Computed values

ScInZr₂C₄ in No. 65 | HSE | energy of formation -0.07 eV per atom
Zr₂TeS in No. 26 | GGA-PBEsol | energy of formation -1.20 eV per atom
VMo₃N₄ in No. 164 | r2SCAN+SOC | energy of formation -0.69 eV per atom
In₃Al₂NP₄ in No. 44 | r²SCAN | energy of formation -0.51 eV per atom
Ta8Zr3Nb in C2/m | HSE | energy of formation 0.11 eV per atom
RbTlCuAuI₄ in No. 5 | r2SCAN+D3(BJ) | energy of formation -0.82 eV per atom
In₃AsS₃ in No. 8 | LDA (remark: doubtful: it includes the strain energy of another functional's geometry) | energy of formation -0.45 eV per atom
BeHg₄Te₅ in No. 82 | HSE | energy of formation -0.31 eV per atom
In₂GaAlSb₄ in No. 115 | r²SCAN | energy of formation -0.22 eV per atom
Ta₂IrPtCu₂Al₂ in No. 115 | HSE (remark: doubtful: it includes the strain energy of another functional's geometry) | energy of formation -0.56 eV per atom
Ag₃AuS₂ in No. 155 | PET-OMat-S (machine-learned potential) | energy of formation -0.10 eV per atom
BeCdSi2P4 in I-4 | r²SCAN | energy of formation -0.32 eV per atom
TiTa₂W in No. 123 | RPA@r2SCAN | energy of formation 0.04 eV per atom
TaNiGe in No. 186 | MS-B86bl | energy of formation -0.40 eV per atom
CdPb2SeTe2 in I-4m2 | PBEsol+SOC | energy of formation -0.18 eV per atom
MgPtCuPb in No. 216 | MS2 (remark: doubtful: it includes the strain energy of another functional's geometry) | energy of formation -0.18 eV per atom